Computed values

[harmonic transition-state theory on RPBE//rev-vdW-DF2] Ru(OH)* → Ru* + OH* on the Ru(101̄5) surface: 200 °C forward rate constant, log10(k/s⁻¹) = 9.0, 300 °C forward rate constant, log10(k/s⁻¹) = 9.8, 400 °C forward rate constant, log10(k/s⁻¹) = 10.3, log10 of the backward rate constant in site⁻¹ s⁻¹ at 300 °C and unit coverages = 7.9
[harmonic transition-state theory on RPBE//rev-vdW-DF2] the reaction MoO(OH)Br2* + H* → MoOBr2* + H2O* on Mo(321) (remark: only an estimate, as no saddle converged; further bonds break past the saddle): lg(k_f/s⁻¹) at 200 °C, site-normalised, unit coverages = 1.4, lg(k_f/s⁻¹) at 300 °C, site-normalised, unit coverages = 3.7, lg(k_f/s⁻¹) at 400 °C, site-normalised, unit coverages = 5.3